Simulation summary

| formula | space group | system | theory | result |
|---|---|---|---|---|
| Ga2BSb3 | P3m1 | - | PET-MAD-S 1.6 (machine-learned potential) | G_VRH 38.05 GPa; VRH-averaged elastic modulus E 94.38 GPa; elastic constant C11 111.1 GPa; elastic constant C12 33.44 GPa; elastic constant C13 30.28 GPa; elastic constant C33 136.1 GPa |
| AuCu5Sn6 | P-3m1 | +1.5% biaxial strain in the (10-10) plane | PET-OMat-S (machine-learned potential) | V/N 20.4 Å³/atom |